Simulation summary

| compound | symmetry | functional | average QTAIM charge of La [e] | average QTAIM charge of Ru [e] | average QTAIM charge of Ge [e] | average QTAIM charge of O [e] |
|---|---|---|---|---|---|---|
| LaRuGeO | P4/nmm | r2SCAN+rVV10 | 1.99 | -0.47 | -0.15 | -1.36 |